HSE06 at r2SCAN's lattice predicts that the vacancy-Al pair (V_O–Al_Si) in α-quartz SiO₂ (P3₂21, trigonal) (charge +1, C1 symmetry, atom: the defect's Al, with 3 O as neighbours) has a single-atom (Einstein) wavenumber (stiffest axis, with all other atoms held) of 691 cm-1. PBEsol at r2SCAN's lattice gives the Si-F pair (Si_Zr–F_O) in baddeleyite (ZrO₂) (charge -1, at a 4-fold site of O, C1 symmetry, atom: the defect's Si, with 3 O as neighbours) a single-atom (Einstein) wavenumber (stiffest axis, with all other atoms held) of 420 cm-1. r2SCAN gives the H-Cd pair (Hᵢ–Cd_Ga) in zinc-blende GaP (charge 0, C3v symmetry, atom: the defect's H, with 1 P and 1 Cd as neighbours) a single-atom (Einstein) wavenumber (stiffest axis, with all other atoms held) of 2505 cm-1, a single-atom (Einstein) wavenumber (middle axis, with all other atoms held) of 369 cm-1 and a single-atom (Einstein) wavenumber (softest axis, with all other atoms held) of 367 cm-1. RPBE at r2SCAN's lattice predicts that the Si-O pair (Si_C–O_C) in 4H-SiC (4H polytype, charge 0, C1 symmetry, atom: the defect's O, with 2 Si as neighbours) has a single-atom (Einstein) wavenumber (stiffest axis, with all other atoms held) of 776 cm-1. r2SCAN gives C on Si's site next to interstitial H in diamond cubic Si (Fd-3m) (charge +1, C3v symmetry, atom: the defect's C, with 1 H and 3 Si as neighbours) a single-atom (Einstein) wavenumber (stiffest axis, with all other atoms held) of 861 cm-1, a single-atom (Einstein) wavenumber (middle axis, with all other atoms held) of 600 cm-1 and a single-atom (Einstein) wavenumber (softest axis, with all other atoms held) of 596 cm-1. r2SCAN gives the N-Al pair (N_O–Al_Hf) in monoclinic HfO₂ (charge +2, at a 3-fold site of O, C1 symmetry, atom: the defect's N, with 2 O, 1 Al and 1 Hf as neighbours) a single-atom (Einstein) wavenumber (stiffest axis, with all other atoms held) of 810 cm-1, a single-atom (Einstein) wavenumber (middle axis, with all other atoms held) of 613 cm-1 and a single-atom (Einstein) wavenumber (softest axis, with all other atoms held) of 535 cm-1. r2SCAN gives interstitial Si in zinc-blende SiGe (F-43m) (an ordered alloy, charge 0, C1 symmetry, atom: the defect's Si, with 4 Si and 1 Ge as neighbours) a single-atom (Einstein) wavenumber (stiffest axis, with all other atoms held) of 366 cm-1, a single-atom (Einstein) wavenumber (middle axis, with all other atoms held) of 352 cm-1 and a single-atom (Einstein) wavenumber (softest axis, with all other atoms held) of 285 cm-1. RPBE at r2SCAN's lattice gives O on N's site next to P on Si's site in beta-Si3N4 (P63/m) (charge -2, C1 symmetry, atom: the defect's O, with 2 Si as neighbours) a single-atom (Einstein) wavenumber (stiffest axis, with all other atoms held) of 879 cm-1. PBEsol at r2SCAN's lattice gives the vacancy-F pair (V_Ga–F_N) in wurtzite GaN (P6₃mc, hexagonal) (charge -1, Cs symmetry, atom: the defect's F, with 3 Ga as neighbours) a single-atom (Einstein) wavenumber (stiffest axis, with all other atoms held, 72-site cell, one k-point) of 292 cm-1. r2SCAN gives N on O's site next to interstitial H in wurtzite ZnO (P63mc) (charge 0, Cs symmetry, atom: the defect's H, with 1 N as neighbours) a single-atom (Einstein) wavenumber (stiffest axis, with all other atoms held) of 3190 cm-1, a single-atom (Einstein) wavenumber (middle axis, with all other atoms held) of 785 cm-1 and a single-atom (Einstein) wavenumber (softest axis, with all other atoms held) of 743 cm-1. r2SCAN gives the C-C pair (C_O–C_O) in ordered Hf₀.₅Zr₀.₅O₂ (Pc, monoclinic) (polar orthorhombic phase, Hf and Zr in alternate (001) planes, charge -2, at a 4-fold site of O and a 3-fold site of O, C1 symmetry, atom: one of the defect's two C, with 1 C, 2 Hf, 2 Zr and 1 O as neighbours) a single-atom (Einstein) wavenumber (stiffest axis, with all other atoms held) of 790 cm-1, a single-atom (Einstein) wavenumber (middle axis, with all other atoms held) of 756 cm-1 and a single-atom (Einstein) wavenumber (softest axis, with all other atoms held) of 553 cm-1. r2SCAN predicts that the vacancy-N pair (V_Al–N_O) in sapphire (Al₂O₃) (charge +4, C1 symmetry, atom: the defect's N, with 3 O as neighbours) has a single-atom (Einstein) wavenumber (stiffest axis, with all other atoms held) of 1316 cm-1, a single-atom (Einstein) wavenumber (middle axis, with all other atoms held) of 1041 cm-1 and a single-atom (Einstein) wavenumber (softest axis, with all other atoms held) of 546 cm-1. r2SCAN predicts that the O-N pair (O_C–N_C) in C (Fd3̄m, cubic) (charge +1, C3v symmetry, atom: the defect's O, with 3 C as neighbours) has a single-atom (Einstein) wavenumber (stiffest axis, with all other atoms held) of 724 cm-1, a single-atom (Einstein) wavenumber (middle axis, with all other atoms held) of 708 cm-1 and a single-atom (Einstein) wavenumber (softest axis, with all other atoms held) of 657 cm-1. r2SCAN gives the H interstitial (Hᵢ) in 2H-WS₂ (2H polytype, at the measured lattice, charge 0, Cs symmetry, atom: the defect's H, with 1 S as neighbours) a single-atom (Einstein) wavenumber (stiffest axis, with all other atoms held) of 1805 cm-1, a single-atom (Einstein) wavenumber (middle axis, with all other atoms held) of 647 cm-1 and a single-atom (Einstein) wavenumber (softest axis, with all other atoms held) of 565 cm-1. r2SCAN predicts that N on Se's site next to interstitial H in zinc-blende ZnSe (F-43m) (charge 0, C3v symmetry, atom: the defect's N, with 1 H and 3 Zn as neighbours) has a single-atom (Einstein) wavenumber (stiffest axis, with all other atoms held) of 918 cm-1, a single-atom (Einstein) wavenumber (middle axis, with all other atoms held) of 531 cm-1 and a single-atom (Einstein) wavenumber (softest axis, with all other atoms held) of 531 cm-1. r2SCAN gives the H-H pair (Hᵢ–Hᵢ) in anatase TiO₂ (charge +2, C2h symmetry, atom: the other of the defect's two H, with 1 O as neighbours) a single-atom (Einstein) wavenumber (stiffest axis, with all other atoms held) of 3470 cm-1, a single-atom (Einstein) wavenumber (middle axis, with all other atoms held) of 907 cm-1 and a single-atom (Einstein) wavenumber (softest axis, with all other atoms held) of 745 cm-1. r2SCAN predicts that the N-F pair (N_O–F_O) in sinoite (Si₂N₂O) (charge 0, Cs symmetry, atom: the defect's N, with 2 Si as neighbours) has a single-atom (Einstein) wavenumber (stiffest axis, with all other atoms held) of 1190 cm-1, a single-atom (Einstein) wavenumber (middle axis, with all other atoms held) of 469 cm-1 and a single-atom (Einstein) wavenumber (softest axis, with all other atoms held) of 306 cm-1. r2SCAN gives the O interstitial (Oᵢ) in 2H-AlN (charge 0, Cs symmetry, atom: the defect's O, with 1 N and 2 Al as neighbours) a single-atom (Einstein) wavenumber (stiffest axis, with all other atoms held) of 870 cm-1, a single-atom (Einstein) wavenumber (middle axis, with all other atoms held) of 568 cm-1 and a single-atom (Einstein) wavenumber (softest axis, with all other atoms held) of 232 cm-1. r2SCAN gives F substituting for O (F_O) in hafnon (HfSiO₄) (charge +1, Cs symmetry, atom: the defect's F, with 1 Si and 2 Hf as neighbours) a single-atom (Einstein) wavenumber (stiffest axis, with all other atoms held) of 593 cm-1, a single-atom (Einstein) wavenumber (middle axis, with all other atoms held) of 302 cm-1 and a single-atom (Einstein) wavenumber (softest axis, with all other atoms held) of 225 cm-1. r2SCAN predicts that the H-Si pair (Hᵢ–Si_Ge) in diamond-cubic Ge (at the measured lattice, charge -1, C3v symmetry, atom: the defect's H, with 1 Si as neighbours) (remark: the cell may be too small) has a single-atom (Einstein) wavenumber (stiffest axis, with all other atoms held) of 1623 cm-1, a single-atom (Einstein) wavenumber (middle axis, with all other atoms held) of 815 cm-1 and a single-atom (Einstein) wavenumber (softest axis, with all other atoms held) of 813 cm-1.